Computed values

Calculations on the product complex of the gas-phase reaction WCl5 + Si(OCH3)(OSiH3)3 → W(OSi(OSiH3)3)Cl4 + CH3Cl (doublet; second reactant: a molecular model of a methoxy group; surface modeled: silica) with PW6B95-D3(BJ)//ωB97X-D3(BJ) (remark: not checked against measurements; strong spin-orbit coupling is left out) yield a relative enthalpy at 298 K (vs. separated reactants) of -115.1 kJ/mol.
Calculations on the product adduct in the gas-phase ligand-exchange reaction of NbI5 with AlH3 to give NbHI4 and AlH2I (singlet) with PW6B95-D3(BJ)//ωB97X-D3(BJ) (remark: not checked against measurements) yield a relative enthalpy at 298 K (vs. separated reactants) of -182.4 kJ/mol.
With ωB97M-V//ωB97X-D3(BJ), we obtain for the pre-reactive complex for the protonolysis reaction AlF3 + HCl → AlClF2 + HF in the gas phase (singlet) (remark: not checked against measurements) a relative enthalpy at 298 K (vs. separated reactants) of -48.4 kJ/mol.
Calculations on the product adduct in the gas-phase ligand-exchange reaction of WCl5 with Si2H6 to give WHCl4 and SiH3SiH2Cl (doublet) with r²SCAN-D4//ωB97X-D3(BJ) (remark: not checked against measurements; strong spin-orbit coupling is left out) yield a relative enthalpy at 298 K (vs. separated reactants) of -10.4 kJ/mol.
With PBE0-D3(BJ)//ωB97X-D3(BJ), we obtain for the product adduct in the gas-phase ligand-exchange reaction of TiBr4 with AlH3 to give TiHBr3 and AlH2Br (singlet) (remark: not checked against measurements) a relative enthalpy at 298 K (vs. separated reactants) of -92.6 kJ/mol.
With ωB97M-V//ωB97X-D3(BJ), we obtain for the product adduct in the gas-phase ligand-exchange reaction of AlH(CH3)2 with Zn(C2H5)2 to give Al(C2H5)(CH3)2 and ZnH(C2H5) (singlet) (remark: not checked against measurements) a relative enthalpy at 298 K (vs. separated reactants) of -87.3 kJ/mol.
Calculations on the prereaction complex for gas-phase formation of RhHCl2(PF3)2 from RhCl(PF3)2 and HCl by oxidative addition (OA) (singlet) with PBE0-D3(BJ)//ωB97X-D3(BJ) (remark: not checked against measurements) yield a relative enthalpy at 298 K (vs. separated reactants) of -76.3 kJ/mol.
Calculations on the reactant complex of the gas-phase reaction HF + Si(OH)3(Si(OH)3) → SiH(OH)3 + SiF(OH)3 (singlet; second reactant: a molecular model of an oxygen vacancy, which is an Si-Si bond; surface modeled: silica) with PBE0-D3(BJ)//ωB97X-D3(BJ) (remark: not checked against measurements) yield a relative enthalpy at 298 K (vs. separated reactants) of -50.2 kJ/mol.
Calculations on the reactant complex (RC) for the ligand-exchange reaction TaCl5 + SiH(CH3)3 → TaHCl4 + SiCl(CH3)3 in the gas phase (singlet) with r²SCAN-D4//ωB97X-D3(BJ) (remark: not checked against measurements) yield a relative enthalpy at 298 K (vs. separated reactants) of -43.7 kJ/mol.
Calculations on the product complex of the gas-phase reaction HfCp2Cl2 + cyclo[NHSiH2NHSiH2] → Hf(cyclo[NSiH2NHSiH2])Cp2Cl + HCl (singlet; second reactant: a molecular model of a silazane ring of two Si; surface modeled: silicon nitride) with PBE0-D3(BJ)//ωB97X-D3(BJ) (remark: not checked against measurements; a structure keeps a stray imaginary mode) yield a relative enthalpy at 298 K (vs. separated reactants) of 27.8 kJ/mol.
Calculations on the reactant complex of the gas-phase reaction Al(CH3)3 + Si(OH)2(OSiH3)2 → Al(OSi(OH)(OSiH3)2)(CH3)2 + CH4 (singlet; second reactant: a molecular model of a geminal silanol; surface modeled: silica) with PBE0-D3(BJ)//ωB97X-D3(BJ) (remark: not checked against measurements) yield a relative enthalpy at 298 K (vs. separated reactants) of -78.4 kJ/mol.
With PW6B95-D3(BJ)//ωB97X-D3(BJ), we obtain for the pre-reactive complex for the protonolysis reaction WCl5 + CH3OH → W(CH3O)Cl4 + HCl in the gas phase (doublet) (remark: not checked against measurements; strong spin-orbit coupling is left out) a relative enthalpy at 298 K (vs. separated reactants) of -77.7 kJ/mol.
With PW6B95-D3(BJ)//ωB97X-D3(BJ), we obtain for the reactant complex of the gas-phase abstraction Ir(MeCp)(chd) + CH3 → Ir(cyclo[CH2CHCHCHCHCH])(MeCp) + CH4 (doublet; chd: 1,3-cyclohexadiene) (remark: not checked against measurements) a relative enthalpy at 298 K (vs. separated reactants) of -5.3 kJ/mol.
With ωB97M-V//ωB97X-D3(BJ), we obtain for the pre-reactive complex for the protonolysis reaction Rh(CH2CHCH2)3 + HCOOH → Rh(CH2CHCH2)2(HCOO) + CH3CHCH2 in the gas phase (singlet) (remark: not checked against measurements) a relative enthalpy at 298 K (vs. separated reactants) of -31.8 kJ/mol.
Calculations on the reactant complex of the gas-phase reaction MoOF4 + Si(NH2)(OSiH3)3 → Mo(NHSi(OSiH3)3)(OH)F4 (singlet; second reactant: a molecular model of an amino group on oxide; surface modeled: silicon oxynitride) with ωB97M-V//ωB97X-D3(BJ) (remark: not checked against measurements) yield a relative enthalpy at 298 K (vs. separated reactants) of -56.5 kJ/mol.
Calculations on the pre-reactive complex for the protonolysis reaction BBr3 + HCOOH → BBr2OCHO + HBr in the gas phase (singlet) with ωB97M-V//ωB97X-D3(BJ) (remark: not checked against measurements) yield a relative enthalpy at 298 K (vs. separated reactants) of -50.1 kJ/mol.
With PBE0-D3(BJ)//ωB97X-D3(BJ), we obtain for the reactant complex of the gas-phase reaction Hf(MeCp)2(CH3)2 + Si(OH)2(OSiH3)2 → Hf(OSi(OH)(OSiH3)2)(MeCp)(CH3)2 + MeCpH (singlet; second reactant: a molecular model of a geminal silanol; surface modeled: silica; MeCpH: 1-methylcyclopentadiene) (remark: not checked against measurements) a relative enthalpy at 298 K (vs. separated reactants) of -34.1 kJ/mol.
With r²SCAN-D4//ωB97X-D3(BJ), we obtain for the pre-reactive complex for the silylation reaction AlCl3 + Si2H6 → Al(SiH3)Cl2 + SiH3Cl in the gas phase (singlet) (remark: not checked against measurements) a relative enthalpy at 298 K (vs. separated reactants) of -31.0 kJ/mol.
Calculations on the product adduct in the gas-phase ligand-exchange reaction of NbF5 with AlH(CH3)2 to give NbHF4 and Al(CH3)2F (singlet) with PBE0-D3(BJ)//ωB97X-D3(BJ) (remark: not checked against measurements) yield a relative enthalpy at 298 K (vs. separated reactants) of -141.9 kJ/mol.
With ωB97M-V//ωB97X-D3(BJ), we obtain for the product complex of the gas-phase ligand exchange Pt(MeCp)(CH3)3 + BH3 → PtH(MeCp)(CH3)2 + BH2CH3 (singlet) (remark: not checked against measurements) a relative enthalpy at 298 K (vs. separated reactants) of -86.5 kJ/mol.
With ωB97M-V//ωB97X-D3(BJ), we obtain for the reactant complex of the gas-phase abstraction Ru(PhEt)(chd) + OH → Ru(cyclo[C(CHCH3)CHCHCHCHCH])(chd) + H2O (doublet; PhEt: ethylbenzene, chd: 1,3-cyclohexadiene) (remark: not checked against measurements) a relative enthalpy at 298 K (vs. separated reactants) of -140.8 kJ/mol.
With PBE0-D3(BJ)//ωB97X-D3(BJ), we obtain for the prereaction complex for the insertion SiH3N(CH3)2(g) + SiCl2(g) → CH3N(CH3)SiH2SiHCl2(g) (singlet) (remark: not checked against measurements) a relative enthalpy at 298 K (vs. separated reactants) of -94.9 kJ/mol.
Calculations on an intermediate of the gas-phase reaction MoOF4 + HOSiH2OSiH2OH → MoO(OSiH2OSiH2OH)F3 + HF (singlet, whose only reacting bonds are the old H-O and the new H-F, off the path; path: proton relay through the neighboring OH; second reactant: a molecular model of a pair of neighbouring silanols; surface modeled: silica) with PBE0-D3(BJ)//ωB97X-D3(BJ) (remark: not checked against measurements) yield a relative enthalpy at 298 K (vs. separated reactants) of -83.7 kJ/mol.
With PW6B95-D3(BJ)//ωB97X-D3(BJ), we obtain for the product complex of the gas-phase reaction Mo(N(CH3)2)4 + SiH3NHSiH3 → Mo(N(SiH3)2)(N(CH3)2)3 + HN(CH3)2 (singlet; second reactant: a molecular model of an imide bridge; surface modeled: silicon nitride) (remark: not checked against measurements) a relative enthalpy at 298 K (vs. separated reactants) of -36.9 kJ/mol.
With ωB97M-V//ωB97X-D3(BJ), we obtain for the reactant complex of the gas-phase reaction Si(CH3)2(N(CH3)2)2 + Si(OH)(OSiH3)3 → Si(OH)(CH3)2(N(CH3)2) + Si(OSiH3)3(N(CH3)2) (singlet; second reactant: a molecular model of a lone silanol; surface modeled: silica) (remark: not checked against measurements) a relative enthalpy at 298 K (vs. separated reactants) of -50.8 kJ/mol.
Calculations on the product complex of the gas-phase silylation InCl3 + Si2H6 → In(SiH3)Cl2 + SiH3Cl (singlet) with ωB97M-V//ωB97X-D3(BJ) (remark: not checked against measurements) yield a relative enthalpy at 298 K (vs. separated reactants) of -74.2 kJ/mol.
Calculations on the product complex of the gas-phase protolysis NiCp2 + CH3OH → Ni(CH3O)Cp + CpH (triplet) with PBE0-D3(BJ)//ωB97X-D3(BJ) (remark: not checked against measurements) yield a relative enthalpy at 298 K (vs. separated reactants) of 59.0 kJ/mol.
With ωB97M-V//ωB97X-D3(BJ), we obtain for the prereaction complex for gas-phase formation of IrHCl2(CO)2 from IrCl(CO)2 and HCl by oxidative addition (OA) (singlet) (remark: not checked against measurements) a relative enthalpy at 298 K (vs. separated reactants) of -73.5 kJ/mol.
With PBE0-D3(BJ)//ωB97X-D3(BJ), we obtain for the reactant complex of the gas-phase abstraction WH2Cp2 + Cl → WHCp2 + HCl (doublet) (remark: not checked against measurements; strong spin-orbit coupling is left out) a relative enthalpy at 298 K (vs. separated reactants) of -160.8 kJ/mol.
Calculations on the pre-reaction complex in the gas-phase reaction of MoF6 with Si(NH2)4 to give Mo(NHSi(NH2)3)F5 and HF (singlet; second reactant: a molecular model of an amino group; surface modeled: silicon nitride) with PW6B95-D3(BJ)//ωB97X-D3(BJ) (remark: not checked against measurements) yield a relative enthalpy at 298 K (vs. separated reactants) of -65.5 kJ/mol.
Calculations on the pre-reaction complex in the gas-phase reaction of Al(CH3)3 with cyclo[OSiH2OSiH2] to give Al(OSiH2OSiH2CH3)(CH3)2 (singlet; second reactant: a molecular model of a siloxane ring of two Si; surface modeled: silica) with PBE0-D3(BJ)//ωB97X-D3(BJ) (remark: not checked against measurements) yield a relative enthalpy at 298 K (vs. separated reactants) of -78.8 kJ/mol.
Calculations on a ligand-exchange intermediate for MoO2F2(g) + AlH3(g) → MoH(O)2F(g) + AlH2F(g) (singlet, whose only reacting bonds are the old Mo-F and the new Mo-H, off the path) with PW6B95-D3(BJ)//ωB97X-D3(BJ) (remark: not checked against measurements) yield a relative enthalpy at 298 K (vs. separated reactants) of -114.2 kJ/mol.